DFT results

Within r2SCAN, a Zn atom (bonded to 4 O at 1.87 to 2.14 Å) in low-density amorphous InGaZnO4 (4.75 g/cm³) (non-defective cell, melt-quench realization 4) (remark: such values missed their lab check; a learned potential made the glass) is found to have a C_Q (e²qQ/h) of ⁶⁷Zn of 35.1 MHz and an electric-field-gradient (EFG) asymmetry η of 0.78.